Calculated properties

crystal  space group  case  theory  result
lithium magnesium aluminum sulfide LiMg₂AlS₄  I4̄2m  -  hybrid DFT (HSE06)  calculated band gap E_g 4.74 eV
Ni₂Cr₂Ge₂O₉  P3̄c1  temperature: 300  r2SCAN+U  four-phonon scattering fraction for heat-carrying modes at room temperature from the Boltzmann transport equation with r2SCAN+U 2.5 %; r2SCAN+U BTE phonon MFP at 50% thermal conductivity accumulation at room temperature 117.6 nm